Computed values

crystal; space group; case; method; remark; result
single interstitial In atom in a-Ta2O5; -; q = +3, cell-to-cell mean; DFT (r2SCAN); "not checked against measurements; a learned potential made the glass"; activation barrier for moving 10 Å from the ground-state site 2.15 eV
a free-standing (100) film of 2 cation layers cut from polar orthorhombic (Pca21) HfO2; -; polar axis c, with 2 H2O taken up on each face per 25 Å² cell; r2SCAN on r2SCAN+rVV10 geometries; the same calculation in r2SCAN+rVV10 missed its lab check; γ_surf (mean of both faces, relative to the crystal and free H2O at 0 K) -0.10 J/m²
cubic AlRu; Pm-3m; V occupying the Al site at the (110) glide plane, sheared to the top of the [001] slip barrier,; RPBE on r2SCAN geometries; "not checked against measurements; the reference site may not be converged; the straight path's top, though a path that relaxes sideways is lower"; "E_seg at the site nearest the fault plane, negative for binding 0.446 eV; ΔE_seg (most favorable site near the fault, negative = segregation favored) -0.001 eV"
MoO2(HCl)(NH)Cl adsorbed on Mo/N-terminated β-Mo2N(001); -; -; optB88-vdW//rev-vdW-DF2; "the same calculation in rev-vdW-DF2 missed its lab check; some starts fell apart, so it may be short-lived"; reaction energy of formation from solid molybdenum and the gases HCl, NH3, H2O and H2 -5.32 eV
gaseous FeCl2(CO)3; -; name: tricarbonyldichloroiron; ωB97M-V//ωB97X-D3(BJ); "not checked against measurements; far from the other functionals; a ground state's spin is unsure"; adiabatic electron affinity (EA_a) 2.40 eV
tetragonal Al3CuLa; I4mm; relaxed using the r2SCAN functional; HSE06 + Boltzmann transport with a constant mean free path; the same calculation in r2SCAN missed its lab check; "apparent Hall density at T = 295 K based on the magnitude of the average R_H 1.41 ×10²² cm⁻³; ratio of Hall mobility to mean free path (in nm) at 295 K 2.19 cm²/(V s)"
gaseous Ni(O)H⁺; -; triplet, rearranged, cation of: hydridooxonickel; PBE0-D3(BJ)//ωB97X-D3(BJ); the singlet is spin-contaminated, so the true gap is probably about twice this; electronic energy of the singlet state with respect to the triplet state 0.45 eV
H loss from cyclo[CH2CH2CH2CH2CHCH]* to the surface, giving cyclo[CH2CH2CH2CHCHCH]* + H*, on Ru(0001); -; -; rev-vdW-DF2; this method missed its lab check; "activation energy from the adsorbed reactant 0.10 eV; TS energy vs. gas-phase reactant -1.37 eV"
amorphous In-Zn-O with In:Zn = 1:3; -; "In atom (neighbours O at 2.08, 2.13 and 2.13 Å; nearest metal Zn at 2.78 Å; 2.13 Å from the defect) with the most spin in its sphere at an O vacancy holding one H (charge 0; as H on metal; the missing O was bonded to 2 In and 2 Zn; nearest metals Zn at 2.0 Å, In at 2.1 Å, In at 2.4 Å, Zn at 3.0 Å and Zn at 3.1 Å)"; HSE06 on r2SCAN geometries; "not checked against measurements; a learned potential made the glass; this method's Ga and In couplings were 30 to 70% too small in two measured radicals; the isotropic part lacks core polarization; this form is never the stable one in HSE06"; "¹¹⁵In Fermi contact hyperfine coupling 4742 MHz; smallest-magnitude principal value of the ¹¹⁵In hyperfine tensor 4634 MHz; second-strongest principal hyperfine coupling to the indium-115 nucleus 4640 MHz; ¹¹⁵In HFCC (largest-magnitude principal component) 4953 MHz"
the reaction Rh(CH3C(O)CHC(CH2)O)(acac)2* → Rh(acac)2* + CH3C(O)CHC(CH2)O* on Si-terminated MnP-type RhSi(011) (axes b < a < c); -; acac: acetylacetonate; harmonic transition-state theory on RPBE//rev-vdW-DF2; "the barrier may be too low, as DFT didn't follow the whole path; the saddle is mainly another motion than the bond's breaking"; "log10(k_f/s⁻¹) at 200 °C 0.6; log10(k_f/s⁻¹) at 300 °C 2.8; log10(k_f/s⁻¹) at 400 °C 4.3; base-10 logarithm of the per-site reverse rate constant in s⁻¹ at 300 °C and unit coverages -11.6"
amorphous Ga-Zn-O with Ga:Zn = 2:1; -; "Ga atom (bonded to 5 O; 3.54 Å from the defect) at an O vacancy (charge +2; the missing O was bonded to 1 Ga and 2 Zn; nearest metals Ga at 1.9 Å, Zn at 2.9 Å, Ga at 2.9 Å, Zn at 3.0 Å and Zn at 3.1 Å)"; HSE06 on r2SCAN geometries; "such values missed their lab check; a learned potential made the glass"; ⁷¹Ga QCC (C_Q) 11.7 MHz
gas-phase reaction SiMe3Cl + HF → SiMe3F + HCl; -; -; PBE0-D3(BJ); "not checked against measurements; the barrier from the reactants' complex may be much higher"; "H_TS − ΣH(separated reactants) at 298 K, one step 105.5 kJ/mol; activation entropy at 298 K and 1 bar for a single step, relative to separated reactants -134 J/(mol K)"
Co atom at an interstitial site inside a suspended 1T-SnS2 monolayer; -; -; rev-vdW-DF2; "the same atoms are lower as another defect; such values missed their lab check"; "(1-/0) defect level above the top of the valence band 1.46 eV; (1-/0) defect level below the bottom of the conduction band 0.02 eV; vacuum-referenced (0/-1) charge transition level -5.48 eV"
AlH(N(CH3)2)2(ads) on RhAl(110) with Al/Rh surface termination; -; -; rev-vdW-DF2; this method missed its lab check on binding energies; "adsorption free energy in the harmonic approximation at 200 °C and 10 Pa -1.81 eV; adsorption free energy in the harmonic approximation at 300 °C and 10 Pa -1.50 eV; adsorption free energy in the harmonic approximation at 400 °C and 10 Pa -1.19 eV"
clean Si(111)-2×2 with adatoms; -; "band of the twist of SiH2 bonded to C and Si (mixed with the rock of CH3 bonded to Si; one mode per cell) at the reacting site after the step SiH3CH3(g) → SiH2CH3* + H* (at an adatom and the nearest rest atom (bare Si and bare Si)), lateral cell size 1.5 nm²"; DFT (PBEsol); the product may have lower forms; harmonic vibrational wavenumber ν̃ 580 1/cm
zinc-blende-type ZnO alloyed with Mg at a cation fraction of 25%; -; stress-free, Zn36Mg12O48 SQS supercell, one configuration; DFT (r2SCAN); not checked against measurements; total energy difference with respect to the wurtzite phase 25.2 meV per formula unit
aqueous cleavage of the In-O bond of In(OH)2(H2O)-OSi(OH)3 (a cluster model of a silicate of In) by water; -; hydrolysis pathway, in pure water, 3 extra water molecules treated explicitly; ωB97M-V/SMD//B3LYP-D4; "this method missed its lab check; the change with temperature is unreliable; the metal has fewer neighbors than in many solids, so may react far more easily than its film; the metal may hold too few waters; ωB97M-V's barriers on metals are below measured ones; forms with a further bridge, which can be much lower, were left out"; "ΔG‡(80 °C, largest rise from reactants or any earlier minimum) 29.5 kJ/mol; log10 of the per-bond transition state theory rate in s⁻¹ at 80 °C in pure H2O 8.5; ΔG‡(160 °C, largest rise from reactants or any earlier minimum) 30.6 kJ/mol; log10 of the per-bond transition state theory rate in s⁻¹ at 160 °C in pure H2O 9.3"
the reaction MoHCl3* → MoCl3* + H* on Mo(110); -; -; harmonic transition-state theory on r2SCAN+rVV10//rev-vdW-DF2; "the same calculation in rev-vdW-DF2 missed its lab check on barriers; further bonds break past the saddle"; "log10(k_f/s⁻¹) at 200 °C 7.0; log10(k_f/s⁻¹) at 300 °C 8.1; log10(k_f/s⁻¹) at 400 °C 9.0; base-10 logarithm of the per-site reverse rate constant in s⁻¹ at 300 °C and unit coverages 12.4"
bare Pt(111); -; "reaction MoCl5 → MoCl4* + Cl* at a full inhibitor layer of trimethoxy(propyl)silane (bound by Si(nPr)(OMe)3 → SiC6H15O3* + ½ H2; 1.8 per nm²), 1.67 nm² cell"; r2SCAN+rVV10; the inhibitors move aside, over an unknown barrier; "Bader charge on the reacting Mo atom in the transition state 1.65 e; Bader charge on the reacting Cl atom in the transition state -0.42 e"
t-HfO2 (space group P42/nmc) with 75% Zr placed in adjacent cation planes in turn, the planes perpendicular to c of the polar phase; -; Zr24Hf8O64 cell at its equilibrium lattice parameters; r2SCAN+rVV10; this method missed its lab check; "average clamped static dielectric constant 54.1; lowest principal static κ at fixed strain 18.0; intermediate principal value of the clamped static dielectric tensor 70.6; largest principal static relative permittivity ε^S 73.6"
amorphous SiO2 film surface with an areal OH density of 4.1/nm²; -; "reaction [C5H9O2]* + MoCl5 → Cl* + [C5H9O2]MoCl4 at a full inhibitor layer of pivalic acid (bound by tBuCOOH + OH* → C5H9O2* + H2O; 2.8 per nm²), less one molecule per cell,, lateral cell area: 1.45 nm²"; HSE06-D3(BJ)//r2SCAN+rVV10; "not checked against measurements; a higher saddle may lie on the way; an unconfirmed saddle; one patch of a glass that a learned potential made; the slab has a lower form"; "ΔE_TS (vs. separated reactants) 1.28 eV; E_a from the adsorbed state 2.40 eV"
gas-phase reaction LaCl2Br → LaCl2 + Br; -; -; ωB97M(2)//PBE0-D3(BJ); not checked against measurements; DH_298 (bond dissociation enthalpy) 452.6 kJ/mol
clean Cu(111) surface; -; "reaction Hf(NMe2)4 → Hf(NMe2)3* + NMe2* (Hf(NMe2)4 = tetrakis(dimethylamido)hafnium) at a full inhibitor layer of hexafluoroacetylacetone (enol) (bound by Hhfac → C5HO2F6* + ½ H2; 2.7 per nm²), less one molecule per cell,, lateral cell area: 1.48 nm²"; r2SCAN+rVV10; the inhibitors move aside, over an unknown barrier; "transition-state Hf–N distance (reacting atoms) 3.41 Å; transition-state Hf–Cu distance (reacting atoms) 3.09 Å; transition-state N–Cu distance (reacting atoms) 3.03 Å"
bond scission of adsorbed CH2CHC that gives CH2CC* and H* on iridium (211); -; -; harmonic transition-state theory on r2SCAN+rVV10//rev-vdW-DF2; the same calculation in rev-vdW-DF2 missed its lab check on barriers; "log10(k_f/s⁻¹) at 200 °C 10.2; log10(k_f/s⁻¹) at 300 °C 10.8; log10(k_f/s⁻¹) at 400 °C 11.1; base-10 logarithm of the per-site reverse rate constant in s⁻¹ at 300 °C and unit coverages 5.3"